{"compound": "the product complex of the gas-phase protolysis Rh(C2H4)2Cp + CH3CH2OH → Rh(CH3CH2O)(C2H4)2 + CpH", "system": "singlet", "method": "ωB97X-D3(BJ)", "length of the Rh–C bond that is cleaved in the reaction [Å]": 2.21, "Mayer bond order of the Rh–C bond broken in the reaction": 1.10, "length of the H–O bond that is cleaved in the reaction [Å]": 4.75, "Mayer bond order of the H–O bond broken in the reaction": 0.00, "rhodium–oxygen distance for the bond that the reaction forms [Å]": 1.96, "Mayer bond order (MBO) of the Rh–O bond created during the reaction": 0.60}